Calculated properties

compound	case	theory	remark	QCC C_Q for Zn-67 [MHz]	EFG asymmetry parameter η
low-density amorphous InGaZnO4 (4.75 g/cm³)	Zn atom (bonded to 4 O at 1.89 to 2.14 Å), non-defective cell, melt-quench realization 8	r2SCAN	such values missed their lab check; a learned potential made the glass	30.3	0.82